Computed values

- B2 TiRe(110) on top of perovskite SrBiO<sub>3</sub>(10-1): r2SCAN+rVV10 shortest interatomic distance across the interface 1.98 angstrom, dipole-induced potential shift at the interface 1.32 eV
- α-W(110) on top of cubic GaP(110): r2SCAN+rVV10 shortest interatomic distance across the interface 2.38 angstrom, dipole-induced potential shift at the interface 0.62 eV
- P-6m2 TaN(10-11) on P4/nmm CaHCl(001): r2SCAN+rVV10 shortest interatomic distance across the interface 2.57 angstrom, dipole-induced potential shift at the interface 1.18 eV
- hexagonal Pd<sub>2</sub>Si(11-21) on top of perovskite YScO<sub>3</sub>(110): r2SCAN+rVV10 shortest interatomic distance across the interface 1.66 angstrom, dipole-induced potential shift at the interface 2.44 eV
- Pm-3m YPt3(100) on P3121 Te(10-10): r2SCAN+rVV10 shortest interatomic distance across the interface 2.55 angstrom, dipole-induced potential shift at the interface 0.47 eV
- cubic CoAl(110) on top of C-type Lu<sub>2</sub>O<sub>3</sub>(110): r2SCAN+rVV10 shortest interatomic distance across the interface 1.90 angstrom, dipole-induced potential shift at the interface 2.40 eV
- cubic LaSe(100) on top of trirutile Bi<sub>2</sub>MgO<sub>6</sub>(100): r2SCAN+rVV10 shortest interatomic distance across the interface 2.01 angstrom, dipole-induced potential shift at the interface -3.43 eV
- tetragonal PdHg(111) on top of orthorhombic YF<sub>3</sub>(010): r2SCAN+rVV10 shortest interatomic distance across the interface 2.44 angstrom, dipole-induced potential shift at the interface 0.46 eV